Calculated properties

Sc5Rh6Cu in Immm, No. 71 | r²SCAN | mean Bader charge (Sc) 1.56 e | mean Bader charge (Rh) -1.29 e | mean Bader charge (Cu) -0.06 e
CeAl2CmO6 in Imm2, No. 44 | r2SCAN+U | mean Bader charge (Ce) 2.13 e | mean Bader charge (Al) 2.59 e | mean Bader charge (Cm) 2.12 e | mean Bader charge (O) -1.57 e
ZrTiCu2 in Fm-3m | r²SCAN | mean Bader charge (Zr) 1.35 e | mean Bader charge (Ti) 1.13 e | mean Bader charge (Cu) -1.24 e
LaSbSe in P4/nmm, No. 129 | r2SCAN+rVV10 | mean Bader charge (La) 1.74 e | mean Bader charge (Sb) -0.48 e | mean Bader charge (Se) -1.25 e
CsKSnTeSe2 in P-1, No. 2 | r2SCAN+rVV10 | mean Bader charge (Cs) 0.80 e | mean Bader charge (K) 0.82 e | mean Bader charge (Sn) 1.06 e | mean Bader charge (Te) -0.67 e | mean Bader charge (Se) -1.00 e
cesium hexafluororhenate(IV) (Cs2ReF6) in P-3m1, No. 164 | r²SCAN | mean Bader charge (Cs) 0.94 e | mean Bader charge (Re) 2.51 e | mean Bader charge (F) -0.73 e
CsSi3O6(OH) in P212121, No. 19 | r²SCAN | mean Bader charge (Cs) 0.92 e | mean Bader charge (H) 0.67 e | mean Bader charge (Si) 3.34 e | mean Bader charge (O) -1.66 e
LiBrO4·H2O in C2/c, No. 15 | r²SCAN | mean Bader charge (Li) 0.92 e | mean Bader charge (H) 0.62 e | mean Bader charge (Br) 2.83 e | mean Bader charge (O) -1.00 e
CsLaIn2Br6 in R3, No. 146 | r2SCAN+rVV10 | mean Bader charge (Cs) 0.85 e | mean Bader charge (La) 2.01 e | mean Bader charge (In) 0.73 e | mean Bader charge (Br) -0.72 e
Sr2PtP in P21/m, No. 11 | r2SCAN+rVV10 | mean Bader charge (Sr) 1.33 e | mean Bader charge (Pt) -1.45 e | mean Bader charge (P) -1.21 e
Pd12InSb3 in P4/mmm, No. 123 | r²SCAN | mean Bader charge (Pd) -0.23 e | mean Bader charge (In) 0.81 e | mean Bader charge (Sb) 0.64 e
Mg2Au4ZnSn in R-3m, No. 166 | r²SCAN | mean Bader charge (Mg) 1.64 e | mean Bader charge (Au) -1.06 e | mean Bader charge (Zn) 0.57 e | mean Bader charge (Sn) 0.40 e